compound	system	theory	remark	result
gaseous IrO2F	name: fluorodioxoiridium	ωB97X-D3(BJ)	-	vibrational wavenumber in the harmonic approximation (mode 1 out of 6, lowest first) 180 cm-1; vibrational wavenumber in the harmonic approximation (mode 2 out of 6, lowest first) 189 cm-1; vibrational wavenumber in the harmonic approximation (mode 3 out of 6, lowest first) 245 cm-1; vibrational wavenumber in the harmonic approximation (mode 4 out of 6, lowest first) 660 cm-1; vibrational wavenumber in the harmonic approximation (mode 5 out of 6, lowest first) 1010 cm-1; vibrational wavenumber in the harmonic approximation (mode 6 out of 6, lowest first) 1019 cm-1
gas-phase dissociative electron attachment e⁻ + Si(NEtMe)(OMe)2 → Si(NEtMe)(OMe) + OCH3⁻	-	B2GP-PLYP-D3(BJ)//ωB97X-D3(BJ)	not checked against measurements	minimum energy thermochemically required for the reaction at 0 K 1.29 eV
Al vacancy on Al-terminated L12 Al3Zr(110)	lowest-energy termination, no surface reconstruction	r2SCAN	not checked against measurements	Vineyard prefactor for hopping across [001] 6.3 THz; imaginary frequency at the top of the migration barrier across [001], given as a positive number 3.5 THz
dissociation of adsorbed AlH(CH3)2Cl into adsorbed Al(CH3)2Cl and H on the Al/Ni-terminated NiAl(110) surface	-	harmonic transition-state theory on optB88-vdW//rev-vdW-DF2	the same calculation in rev-vdW-DF2 missed its lab check on barriers; the saddle is mainly another motion than the bond's breaking	log10 of the forward rate coefficient in s⁻¹ at 200 °C 11.7; log10 of the forward rate coefficient in s⁻¹ at 300 °C 11.9; log10 of the forward rate coefficient in s⁻¹ at 400 °C 12.0; log10(k_rev/s⁻¹) at 300 °C, per site at unit coverages 7.4
gas-phase DEA reaction NbH3 + e⁻ → NbH2 + H⁻	-	CCSD(T)//ωB97X-D3(BJ)	not checked against measurements; a structure keeps a stray imaginary mode	minimum energy thermochemically required for the reaction at 0 K 2.01 eV
amorphous LaAlO3 with one added Mg atom	Fermi level in the centre of the gap	HSE06 on r2SCAN geometries	not checked against measurements; a learned potential made the glass	q of the most stable charge state 2 e
MoO2Br2* dissociation to MoO2Br* + Br* on O/Mo(110) with 10.7 O atoms/nm²	cell cross-section 1.12 nm^2	harmonic transition-state theory on rev-vdW-DF2	this method missed its lab check on clean surfaces' barriers; the layer has a lower arrangement that the search missed; the barrier may be too high, as the path starts above the reactants' lowest state; the layer rearranges into a higher form than its reference, and a lower one may exist	decadic logarithm of the reactive sticking coefficient at 300 °C in the absence of blocking by the layer 0.0
SiH3SiH2SiH2(ads) → SiH2SiH2(ads) + SiH3(ads) on ZrSi2(021) (Si termination, axis order c < a < b)	-	RPBE//rev-vdW-DF2	not checked against measurements	reaction energy at infinite separation of the adsorbed species -1.46 eV
neutral Cl atom interacting with a neutral Ni atom in vacuum	collision: head-on, energy: CM frame, electronic state: lowest found	scalar-relativistic CCSD(T)	not checked against measurements	internuclear separation at closest approach for E = 1 eV 1.534 Å; internuclear separation at closest approach for E = 3 eV 1.471 Å; internuclear separation at closest approach for E = 10 eV 1.330 Å; internuclear separation at closest approach for E = 30 eV 1.133 Å; internuclear separation at closest approach for E = 100 eV 0.884 Å; internuclear separation at closest approach for E = 300 eV 0.687 Å
a-InGaZnO4 (cooling rate 270 K/ps)	Zn atom (neighbours O at 1.88, 1.93, 1.98 and 2.32 Å; nearest metal In at 2.80 Å; 4.78 Å from the defect) at an O vacancy holding one H (charge 0; as H on metal; the missing O was bonded to 2 In and 2 Zn; nearest metals Zn at 1.7 Å, Zn at 1.7 Å, In at 2.7 Å, Ga at 3.0 Å and In at 3.2 Å)	HSE06 on r2SCAN geometries	not checked against measurements; a learned potential made the glass; the structure isn't a minimum in HSE06; it may ionize in a larger cell; the isotropic part lacks core polarization; this form is never the stable one in HSE06	isotropic ⁶⁷Zn hyperfine coupling constant 4.0 MHz; principal ⁶⁷Zn HFCC (smallest in magnitude) 0.4 MHz; principal value of A(⁶⁷Zn) with the second-largest magnitude -4.3 MHz; largest-magnitude principal component of the zinc-67 hyperfine interaction 15.7 MHz
aqueous Ge(GeH3)2F-GeH3	before any attack on the bond shown by the dash	ωB97M-V/SMD//B3LYP-D4	-	WBI(Ge–Ge_leaving) 0.96; intrinsic atomic orbital (IAO) charge on the Ge center 0.51 e; q_IAO(leaving Ge) 0.28 e; E_HOMO -9.252 eV; ε_LUMO (orbital may be diffuse) 0.927 eV
5-atom Ir cluster on α-cristobalite SiO2(101) at 4.9 F nm⁻²	energetically preferred flat adsorption geometry	r2SCAN+rVV10	a lower flat form between the capping groups may have been missed; the program warned about an electronic state; the flat form may be barely stable, or a saddle; the flat form isn't level	shortest Ir-Ir distance in the cluster 2.32 Å; d_min to surface F 2.64 Å; Bader net charge on the supported cluster (positive = electron-deficient) 0.09 e; cluster net spin magnetic moment from Hirshfeld analysis 1.1 μB; adhesion energy relative to the free cluster frozen in its supported geometry (positive = bound) 0.85 eV
surface reaction Al(C2H5)F_ads → AlF_ads + C2H5_ads at the Al/Ir-terminated (110) surface of IrAl	-	RPBE//rev-vdW-DF2	-	activation energy from the adsorbed reactant 0.97 eV
CCO(a) → C2(a) + O(a) on the Ni(111) facet	-	harmonic transition-state theory on rev-vdW-DF2	this method missed its lab check on barriers	log10 of the forward rate coefficient in s⁻¹ at 200 °C -11.8; log10 of the forward rate coefficient in s⁻¹ at 300 °C -7.7; log10 of the forward rate coefficient in s⁻¹ at 400 °C -4.8; log10(k_rev/s⁻¹) at 300 °C, per site at unit coverages -2.1
an isolated pair of neutral Na and Ar atoms	lowest electronic state found, relative to the separate atoms	scalar-relativistic CCSD(T)	not checked against measurements	interaction energy at a separation of 0.4 Å 964.2 eV; interaction energy at a separation of 0.45 Å 732.2 eV; interaction energy at a separation of 0.5 Å 544.9 eV; interaction energy at a separation of 0.6 Å 306.8 eV; interaction energy at a separation of 0.7 Å 184.1 eV; interaction energy at a separation of 0.8 Å 118.0 eV
rutile TiO2 with 2 Al for Ti and 1 Mo for Ti in 8 formula units	lowest arrangement found, stress-free, space group Imm2	r2SCAN+rVV10	not checked against measurements	average distance from Ti to its bonded neighbors 1.926 Å; minimum Ti bond distance d_min 1.819 Å; effective CN of Ti atoms 5.3; largest deviation of Ti from its ideal lattice site 0.25 Å; average distance from Al to its bonded neighbors 1.907 Å; minimum Al bond distance d_min 1.863 Å
breaking of the silicon-silicon bond in Si(SiH3)F2-SiH3 (a molecular model of silicon) by HF under aqueous conditions	associative attack at 1 molar etchant, with 4 more water molecules included explicitly	ωB97M-V/C-PCM//B3LYP-D4	this method missed its lab check	Gibbs free energy barrier at 25 °C (largest rise from the reactants or any preceding minimum) 73.7 kJ/mol; log10 k (Eyring, per bond, k in s⁻¹, 25 °C, 1 M etchant) -0.1
vacancy-compensated Ca-doped Pca2₁ Hf0.5Zr0.5O2, Ca on 3.12% of cation sites and vacancies on 1.56% of O sites	(111) film, biaxial strain ε = +2%, one Zr16Hf15CaO63 quasirandom cell, lowest-lying unconstrained +P to −P path found, 32 f.u.	r2SCAN+rVV10	not checked against measurements	ferroelectric switching barrier 25.1 meV per formula unit
one Na atom on free-standing graphene with a trivacancy	-	RPBE on r2SCAN+rVV10 geometries	the same calculation in r2SCAN+rVV10 missed its lab check	E_bind at the most favourable binding site, free-atom reference, positive when bound 2.07 eV; ETS (through-sheet penetration, free atom = 0) 0.29 eV; energy of the most strongly bound site measured from the adatom state on the pristine sheet -1.63 eV; energy at the top of the pass-through path measured from the adatom state on the pristine monolayer 0.73 eV
Ta,N-codoped t-Hf0.5Zr0.5O2 (P42/nmc) with 6.25% Ta on the cation sublattice and 3.12% N on the anion sublattice	relaxed lattice parameters and positions (zero stress), one Hf15Zr15Ta2O62N2 SQS, no configurational averaging	r2SCAN+rVV10	-	mass density 8.432 g cm⁻³
the gas-phase reaction ReCp(CO)2(PMe3) → ReCp(CO)(PMe3) + CO	-	a collision-limit estimate on CCSD(T)//PBE0-D3(BJ)	not checked against measurements; a ground state's spin is unsure	log10 k∞ (s⁻¹), upper bound, 200 °C -14.3; log10 k∞ (s⁻¹), upper bound, 300 °C -8.6; log10 k∞ (s⁻¹), upper bound, 400 °C -4.6
otherwise H-covered Ge(001)-2×1	reaction GeH3* + H* → GeH2* + H2(g) (elimination from an adsorbed fragment; the group's H leaves with the other site's H) at neighbouring atoms of two dimers in one row (Ge-GeH3 and Ge-H), 2.56 nm² cell	r2SCAN+rVV10	not checked against measurements	E_rxn to fully separated products 0.91 eV; E_rxn, adsorbed final state, no desorption 2.22 eV
interstitial Na in porous organosilicate glass (SiCOH) (methyl:Si ratio 2:3)	defect charge +1, EF at mid-gap, mean over cells (lowest-energy site in each)	DD-PBE0 on r2SCAN geometries	not checked against measurements; the glass is a bond-switching model	insertion energy relative to an isolated Na atom -3.09 eV
reaction Ru(tmm)(CO)3* → Ru(CH2C(CH)CH2)(CO)3* + H* on Ru(10-11)	tmm: trimethylenemethane	rev-vdW-DF2	this method puts whole depositions too far uphill	reaction energy at infinite separation of the adsorbed species -0.74 eV